Simulation summary

crystal	space group	case	method	remark	result
sodium lead nickel oxide Na₂PbNiO₄	#91	temperature: 300	Boltzmann equation in PET-OMat, on a structure that the potential relaxed and DFT didn't	without scattering by spins	mean lattice thermal conductivity at 300 K by the Boltzmann equation in a learned potential 3.54 W/(m K); lattice thermal conductivity in its best direction at 300 K by the Boltzmann equation in a learned potential 3.58 W/(m K); lattice thermal conductivity in its worst direction at 300 K by the Boltzmann equation in a learned potential 3.46 W/(m K); ratio of the best direction's lattice thermal conductivity to the worst's at 300 K by the Boltzmann equation in a learned potential 1.04; mean lattice thermal conductivity with one isotope of each element at 300 K by the Boltzmann equation in a learned potential 3.55 W/(m K); lattice thermal conductivity along a at 300 K by the Boltzmann equation in a learned potential 3.58 W/(m K)
Ca₂(BO₃)Cl	#14	-	DFT (r2SCAN)	-	density 2.78 g/cm³; energy above competing phases -24 meV/atom; cohesive energy 5.97 eV/atom
barium strontium silicide BaSrSi	#62	-	DFT (r2SCAN)	-	volume 36.2 Å³/atom
lanthanum copper palladium oxide La₉Cu₄Pd₅O₁₈	#123	-	DFT (r2SCAN)	-	width of the clear window above the lowest plasmon 0.00 eV; width of the hyperbolic range of photon energy 0.56 eV; chroma C* 9; lightness L* 50; redness a* -5; yellowness b* -7
Mo₃O₇F₂	#38	wavelength: 555, thickness: 200	PBEsol, from the optical spectrum	-	plasma energy of the free electrons 3.66 eV
scandium gallium oxide Sc₃GaO₆	#148	-	hybrid DFT (HSE06)	-	theoretical band gap 6.26 eV
ScTi₄Si₂N₈	#166	-	DFT (r2SCAN)	-	contrast of the reflectance between polarisations at 555 nm 1 points
Ca-Pr-Zn compound Ca₂Pr₄Zn₃	#139	-	DFT (r2SCAN)	-	density 5.07 g/cm³; energy above competing phases 4 meV/atom; states at Fermi level 0.63 per eV per atom
barium calcium tungsten oxide Ba₂CaWO₆	#87	(101) surface	r²SCAN+U	-	surface energy 1.17 J/m2
cesium indium arsenide Cs₃In₁₃As₁₀	#160	-	r²SCAN+rVV10	-	volume 29.7 Å³/atom
Ti-Mo-Re compound TiMoRe₂	#225	-	DFT (PBEsol)	-	density 14.48 g/cm³; energy above competing phases -19 meV/atom; states at Fermi level 0.38 per eV per atom
BeSiP2	P-4m2	-	hybrid DFT (HSE06)	-	theoretical band gap 1.67 eV